{"formula": "Au adatom on a freestanding 1T-phase ZrS2 monolayer", "xc": "rev-vdW-DF2", "remark": "depends on the cell's size; not checked against measurements", "formation energy when neutral (from fcc Au) [eV]": 1.75}
{"formula": "free-standing 2H-MoSe2 monolayer with Pt at the Mo site", "xc": "HSE06", "remark": "a hybrid suits the metal reservoir poorly; not checked against measurements", "formation energy when neutral (from fcc Pt and bcc Mo) [eV]": 3.88}
{"formula": "free-standing 2H-MoTe2 monolayer with Mn at the Mo site", "xc": "r2SCAN+rVV10", "remark": "a lower bound, as the guest's own compounds aren't counted; not checked against measurements", "formation energy when neutral (Mo-rich, with Mn from α-Mn) [eV]": 0.88, "formation energy when neutral (Te-rich, with Mn from α-Mn) [eV]": 0.22}
{"formula": "Cl on Se's site in free-standing monolayer 2H-WSe2", "xc": "r2SCAN+rVV10", "remark": "not checked against measurements", "formation energy when neutral (from Cl2 gas and solid Se) [eV]": 1.10}